First-principles data

AlPtSm [#62] was studied in r²SCAN, where its C11 equals 159 GPa, its C12 equals 85.8 GPa, its C13 equals 96.2 GPa, its C22 equals 164 GPa, its C23 equals 96.6 GPa and its C33 equals 154 GPa.
ThSrCs₂Se₄ [#10] was studied in r²SCAN+rVV10, where its shortest Th–Se distance equals 2.89 angstrom, its shortest Sr–Se distance equals 3.10 angstrom and its shortest Cs–Se distance equals 3.54 angstrom.
Gd₃CI₃ [#11] was studied in HSE, where its computed minimum direct band gap equals 0.26 eV and its computed band gap with SOC equals 0.23 eV.
AuMoTa [#11] was studied in r²SCAN, where its resistivity–mean free path product along the worst axis equals 25.3 ×10⁻¹⁶ Ω m².
SnAuPdLa [#164] was studied in r²SCAN, where its 5d-projected local density of states at the Fermi level per eV per lanthanum atom equals 0.85, its 4f-projected local density of states at the Fermi level per eV per lanthanum atom equals 0.10, its 4d-projected local density of states at the Fermi level per eV per palladium atom equals 0.29, its 5d-projected local density of states at the Fermi level per eV per gold atom equals 0.098, its 5s-projected local density of states at the Fermi level per eV per tin atom equals 0.036 and its 5p-projected local density of states at the Fermi level per eV per tin atom equals 0.86.
Ga₉Mn₂Y₃ [#71] was studied in r²SCAN, where its C11 equals 169 GPa, its C12 equals 68.3 GPa, its C13 equals 44.5 GPa, its C22 equals 133 GPa, its C23 equals 48.6 GPa and its C33 equals 141 GPa.
Sn₂ZnAuBa [#119] was studied in r²SCAN, where its plasma frequency equals 4.73 eV, its square root of the mean-square Fermi velocity equals 8.28 ×10⁵ m/s, its resistivity–mean free path product (ρλ) equals 19.0 ×10⁻¹⁶ Ω m², its smallest intraband plasma frequency equals 4.42 eV, its largest principal value of ωp equals 4.88 eV and its electrical resistivity times electron mean free path (ρ·λ) for transport along the best axis equals 18.1 ×10⁻¹⁶ Ω m².
Zr₃Br₄Cl₂ [#156] was studied in r²SCAN+rVV10, where its heat of formation equals -1.68 eV/atom.